DFT results

[HSE06] Cr-substituted m-phase ZrO2 (P21/c) with a Cr cation fraction of 6.25% and a compensating O-vacancy fraction of 1.56%, unstressed, disorder represented by a single Zr30Cr2O63 quasirandom cell (remark: not checked against measurements): theoretical band gap (counting any defect levels) = 4.06 eV
[r2SCAN] amorphous Ga-Zn oxide (Ga:Zn = 1:2), O atom (bonded to 1 Ga and 2 Zn; to 2 Ga and 2 Zn without the defect; 2.83 Å from the defect) at interstitial H (charge -1; as a hydroxyl; nearest metals Zn at 2.3 Å, Zn at 2.4 Å, Ga at 2.6 Å, Ga at 2.6 Å and Ga at 2.9 Å) (remark: not checked against measurements; a learned potential made the glass; metals trap two of the electrons, and in HSE06 such forms are almost never as stable as charge +1; without the cell's charged background, about 0.2 eV higher per unit of positive charge; with the core hole its sign may differ): initial-state O 1s binding-energy shift (relative to its element's mean in the defect-free film) = -0.42 eV, initial-state O 1s binding-energy shift (relative to the same atom without the defect) = -0.42 eV
[rev-vdW-DF2] Hf-site Ti in free-standing 1T-HfSe2 single layer (remark: such values missed their lab check): transition level above valence band (0/-1) = 0.63 eV, transition level below conduction band (0/-1) = -0.07 eV, transition level relative to the vacuum level (0/-1) = -5.06 eV
[r2SCAN+rVV10//rev-vdW-DF2] Al(C2H5)3 on Al/Ni-terminated NiAl(110) with 5.3 preadsorbed C2H5 per nm², supercell area of 0.94 nm² (remark: the same calculation in rev-vdW-DF2 missed its lab check on clean surfaces; the layer rearranges into a lower form than its reference; an adsorbed state may be short-lived): adsorption energy (negative if bound) = -0.69 eV
[r2SCAN+rVV10] β-Si3N4(0001) with NH2 and NH coverages of 6.0 and 6.0 nm⁻², band of the bend of NH bonded to two Si (the lower in wavenumber of 2 such; one mode per cell) at the reacting site before the step N-H* + SiMe3Cl → N-SiMe2Cl* + CH4, 1.5 nm² surface cell (remark: not checked against measurements; less sure, as it couples to atoms that were held): infrared intensity (per cell, field normal to the surface) = 0.1 km/mol
[HSE06] an O vacancy with added 2 H near the interface of amorphous HfO2 on amorphous InGa3Zn2O8, 0.1 Å into the amorphous HfO2 from interface 2 (remark: one site in one model): net spin moment (charge state +2) = 0.00 μB
[PBE0-D3(BJ)/SMD//B3LYP-D4] aqueous cleavage of the Si-C bond of Si(OH)3-CH2SiH3 (a cluster model of SiC or SiCO) by two HF, 3 further explicit waters, etchant at 1 mol/L, its parts already together, an alternative to the lowest path found, dissociative path (remark: this method missed its lab check; rough, as a constrained structure stands in for a saddle): Gibbs energy barrier at 25 °C (largest rise from the reactants or any minimum reached first) = 155.3 kJ/mol
[HSE06] tetragonal (P42/nmc) ZrO2 with Sc on 6.25% of the cation sites, compensating vacancies on 1.56% of the O sites and uncompensated vacancies on 3.12% of the O sites, stress-free, one quasi-random Zr30Sc2O61 cell (remark: not checked against measurements): theoretical band gap (counting any defect levels) = 1.99 eV